Computed values

AgCuZn2 [I-4m2], neutral Cu-on-Ag antisite, 36-atom cell by LDA -> electronic density of states near the Fermi level (within about 0.4 eV) 0.214 states/eV per atom
PdRh, (11-20) slab, approx. thickness 10 Å, Li instead of the outermost Pd by r2SCAN -> WF 3.82 eV
CuPN2 [I-42d], Sn substituting for Cu, 1 in 8 by r2SCAN -> theoretical largest energy gap near the Fermi level 0.856 eV, theoretical electronic gap between occupied and empty levels 0.000 eV
TiNb3Hf2C6 [C2/m, monoclinic], (100) face, t_film = 4.8 Å by r2SCAN -> mean nearest-neighbour distance 2.174 angstrom, geometric slab thickness excluding atomic radii 3.117 angstrom, minimum interatomic distance 2.137 angstrom
AlPdLu [P31m, trigonal], Pd-site Au (6-fold site), substituted fraction x = 1/9 by HSE06 -> electronic density of states near the Fermi level (within about 0.4 eV) 0.480 states/eV per atom
BiInSe3 [Pnma], (100) surface, 4.9 Å film by PET-MAD-S 1.6 (machine-learned potential) -> surface energy σ 0.23 J/m²
Fe6BSi2 [P31m], neutral Si vacancy, 27-atom cell by PBEsol+DMFT -> largest screened d-shell local moment in the paramagnetic phase 1.871 μB, largest instantaneous d-shell moment m_inst 2.381 μB
HgAlGaSe2 [C2/m] by PBEsol -> compression modulus 20 GPa
Al4W [Cm, monoclinic], W-site Ta (10-fold site), substituted fraction x = 1/6 by LDA -> electronic density of states near the Fermi level (within about 0.4 eV) 0.327 states/eV per atom
Cd2BeSeTe2 [Imm2, orthorhombic], (100) face, t_film = 8.4 Å by SCAN -> EA 3.68 eV
Rh4VMg3 [P4/mmm, tetragonal], (110) face, t_film = 6.5 Å by r2SCAN -> mean nearest-neighbour distance 2.570 angstrom, geometric slab thickness excluding atomic radii 4.622 angstrom, minimum interatomic distance 2.437 angstrom
Al6Fe [Cmcm, orthorhombic], Al-site As (site 3 of 3), substituted fraction x = 1/24 by TM (remark: doubtful: it includes the strain energy of another functional's geometry) -> substitution energy 0.87 eV
UNa2I6 [R-3, rhombohedral], free-standing 2D crystal, 2L by TASK -> EA 5.30 eV
MgSc3In2 [P-3m1], (10-10) surface, 12.9 Å film by r2SCAN -> surface energy σ 1.27 J/m²
Bi2Ge3O9 [P63/m, hexagonal], Ge-site Nb, substituted fraction x = 1/6 by HSE06+D3(BJ) -> theoretical largest energy gap near the Fermi level 4.112 eV, theoretical electronic gap between occupied and empty levels 0.000 eV
ReB2-type RuB2 by r2SCAN -> a 2.916 angstrom, c lattice constant 7.240 angstrom, volumetric mass density 7.642 g/cm^3, mean nearest-neighbour distance 1.962 angstrom, minimum interatomic distance 1.848 angstrom [expt.: RuB2 (Pmmn): density 7.567 g/cm³ (X-ray)]
In2GaP2Sb [I-4m2], (100) surface, 8.4 Å film by r2SCAN -> EA 3.97 eV
In2SiS3 [P-1, triclinic], free-standing 2D crystal, 1 ML by PET-MAD-S 1.6 (machine-learned potential) (remark: doubtful: it includes the strain energy of another functional's geometry) -> ΔEf -0.55 eV per atom
PbRbSbCl6 [P312, trigonal], neutral interstitial H, relative to the pure elements, supercell of 27 atoms by PBEsol -> E_f 1.31 eV
Al3Cu2Pt3 [P4mm, tetragonal] by HSEsol -> electronic density of states near the Fermi level (within about 0.4 eV) 0.282 states/eV per atom
Al3Pt2Y [P-3m1, trigonal], Al-site Zn, substituted fraction x = 1/27 by HSE06 -> electronic density of states near the Fermi level (within about 0.4 eV) 0.302 states/eV per atom
Nb2W5 [R-3m], (0001) surface, 19.3 Å film by r2SCAN+SOC -> WF 4.28 eV
Sn3Si3C4Ge2 [Cm, monoclinic], neutral missing Sn atom (next to 4 C), 36-atom supercell by r2SCAN+rVV10 -> electronic density of states near the Fermi level (within about 0.4 eV) 0.254 states/eV per atom
SnAuPd4 [C2/m, monoclinic], (110) face, t_film = 14.2 Å by LDA -> electronic density of states near the Fermi level (within about 0.2 eV) 0.465 states/eV per atom
Rh2Pt4In5Sn3 [Pm] by r2SCAN (remark: doubtful: the k-mesh, or the interpolation on it, may be too coarse) -> a 7.189 angstrom, lattice constant b 4.209 angstrom
PdLa2Ca [Pnma, orthorhombic], (100) face, t_film = 11.1 Å by vdW-DF3-opt1 -> theoretical Eg 0.00 eV
CuAg4 [P4/nmm, tetragonal], (110) face, t_film = 8.1 Å by AM05 -> theoretical Eg 0.00 eV
W3TaSSe7 [P3m1, trigonal], neutral missing Se atom (site 6 of 7), 36-atom supercell by rVV10 -> electronic density of states near the Fermi level (within about 0.4 eV) 0.240 states/eV per atom
In2AsSb [Pm, monoclinic], Sb-site P (site 3 of 3), substituted fraction x = 1/6 by PBEsol -> substitution energy -0.24 eV
In3Au8La3 [C2/m, monoclinic], neutral missing Au atom (6-fold site), 28-atom supercell by mBEEF -> electronic density of states near the Fermi level (within about 0.4 eV) 0.528 states/eV per atom
AlCu2Ni [I-4m2, tetragonal], (100) face, t_film = 7.2 Å by LDA -> WF 4.59 eV
Al4SrO7 [C2/c, monoclinic], Al-site Pb (site 1 of 2), substituted fraction x = 1/16 by r2SCAN+rVV10 -> theoretical largest energy gap near the Fermi level 2.413 eV, theoretical electronic gap between occupied and empty levels 0.805 eV [expt.: Al4SrO7 (C2/c): optical gap 5.11 eV (powder, doped with 15% Dy3+, combustion synthesis, UV absorption)]